We ran PET-OMat-S (machine-learned potential) on Ag1 Au1 Cu3 In1 (P-3m1, trigonal) (P-3m1 order with 100% unlike pairs) and found that its transverse speed of sound in a polycrystal is 1.322 km/s and its elastic Debye temperature is 179.4 K.

We ran PBEsol on Ag1 I4 Li3 (Amm2, orthorhombic) and found that its transverse speed of sound in a polycrystal is 1.106 km/s and its elastic Debye temperature is 116.9 K.

When Li1 Te2 Yb1 (Imma, orthorhombic) is calculated with PBEsol, the transverse speed of sound in a polycrystal is 2.019 km/s and the elastic Debye temperature is 223.4 K.

We ran MACE-MPA-0 (machine-learned potential) on Zr3NbGa2C2 (P-6m2) and found that its transverse speed of sound in a polycrystal is 3.329 km/s and its elastic Debye temperature is 433.0 K.

When Bi1 Ca2 O6 Ta1 (C2/m, monoclinic) is calculated with PBEsol, the transverse speed of sound in a polycrystal is 2.884 km/s and the elastic Debye temperature is 400.9 K.

When Cs2 O3 S1 (P-3m1, trigonal) is calculated with PBEsol, the transverse speed of sound in a polycrystal is 1.371 km/s and the elastic Debye temperature is 161.4 K.

We ran PBEsol on As1 C2 Cu1 Mn4 (P-6m2, hexagonal) (on the lattice of Mn4AuC2As) and found that its transverse speed of sound in a polycrystal is 3.102 km/s and its elastic Debye temperature is 460.9 K.

When Ba2 Mg1 Sr1 Te4 (P2/m, monoclinic) is calculated with PBEsol, the transverse speed of sound in a polycrystal is 1.901 km/s and the elastic Debye temperature is 190.6 K.